Simulation summary

formula; system; functional; Si-Br distance at the transition state (a bond that the reaction forms, shorter of two) [Å]; Si-Br distance at the transition state (a bond that the reaction forms, longer of two) [Å]; Br-Br interatomic distance at the saddle point, a bond the reaction breaks [Å]; Si-Si interatomic distance at the saddle point, a bond the reaction breaks [Å]; lower bound on the magnitude of the transition-state imaginary frequency [cm⁻¹]
Si(100)-(2×1), with one Br on each dimer atom; etch step (*Si)2(*SiBr)SiBr + Br2(g) → (*Si)(*SiBr)SiBr2 + *SiBr (Br2 breaking the Si-Si back bond), 1.18 nm² cell; r²SCAN+rVV10; 3.10; 3.30; 2.70; 2.52; 163